Computed values

Mg₂GeZnO₄ (space group P2/m) by RPBE -> harmonic average of the effective mass of holes over crystal directions 1.296 m_0
V₂Mn (space group P3̄m1), Fe_Mn center, 1 out of 9 by PBE -> electronic density of states near the Fermi level (within about 0.4 eV) 0.841 states/eV per atom
W₃MoSe₄Te₄ (space group Cm), neutral Seᵢ center, calculated in a cell of 24 atoms by PBE (remark: doubtful: the moment doesn't fit the electron count, so bands are partly filled on this k-mesh) -> total spin magnetic moment of the cell 0.704 Bohr magnetons, largest local spin magnetic moment μ_spin 0.221 Bohr magnetons
LaOF (space group F-43m), (110) surface, 6.1 Å film by HSE06@PBE -> CBM depth below vacuum 0.83 eV